First-principles data

one O2 molecule on free-standing graphene with a divacancy whose 4 rim atoms are replaced by O | r2SCAN+rVV10 | zero-point energy correction at the permeation transition state relative to the free gas 0.088 eV